{"compound": "Σ51 (117)[1-10] symmetric tilt grain boundary in bcc W", "method": "r²SCAN", "shortest W–W interatomic distance [angstrom]": 2.60}